Computed values

monoclinic Sr5N2Se2 (C2/m, No. 12) by hybrid DFT (HSE06) -> formation energy from the elements -1.22 eV/atom